ZnP2O6 (Cc), +2% biaxial strain in the (001) plane by HSEsol => calculated lowest direct bandgap 6.709 eV
hafnium zirconate (Cmmm, #65), (001)-plane biaxial strain: +0.5% by HSE06 => calculated lowest direct bandgap 5.177 eV
zinc silicon nitride (Pna21, #33), lattice fixed to that of ZnGeN2 by PBE+D3(BJ) => calculated lowest direct bandgap 3.001 eV
Cu7NaO4 (C2/m, #12) by PBE+D3(BJ) => calculated lowest direct bandgap 0.773 eV